Calculated properties

HSE06 on r2SCAN geometries gives an In atom (bonded to 6 O; 3.35 Å from the defect) at an O vacancy holding two H (charge 0; as two H on metals; the missing O was bonded to 2 In, 1 Ga and 1 Zn; nearest metals Ga at 1.7 Å, Zn at 2.0 Å, In at 2.2 Å, In at 2.6 Å and Zn at 3.3 Å) in amorphous InGaZnO4 generated with a cooling rate of 3 K/ps (remark: such values missed their lab check, which had only other elements; a learned potential made the glass) a ¹¹⁵In nuclear quadrupole coupling constant (C_Q) of 381 MHz.